{"compound": "PbZn3SSe3", "space_group": "Pmm2", "system": "+1.5% uniaxial strain along [010], other dimensions held", "method": "GGA-PBEsol", "energy relative to the unstrained cell [meV/atom]": 1.051, "uniaxial stress, positive in tension [GPa]": 1.059}